DFT (PBEsol) predicts that a neutral Mn antisite on the Y site in Y2CrMnO6 [P21/c, no. 14] (40-atom cell, from the pure elements) (remark: not the ground state) has a ΔEf of 5.83 eV.